With ωB97M-V/SMD//B3LYP-D4 with 12 explicit outer waters, we obtain for aqueous C4H5O5⁻ (singlet, closed by a hydrogen bond from an acidic OH to another of its oxygens, protonated at alcohol O and carboxyl O; ligand, in any protonation state: L-malate) an average total IAO charge on the outer-sphere water molecules of -0.36 e.

With ωB97M-V/SMD//B3LYP-D4 with 12 explicit outer waters, we obtain for Zn(OH)(H2O)5⁺ (aq) (singlet with an octahedral ligand arrangement) an average total IAO charge on the outer-sphere water molecules of 0.22 e.